Crystal  Method  Remark  ΔH_rxn(298 K) [eV]
reaction MoH2Cp2(g) + 5 N2H4(g) → Mo(s) + 10 HCN(g) + 11 H2(g)  ωB97M-V with measured sublimation enthalpies  this method missed its lab check  6.97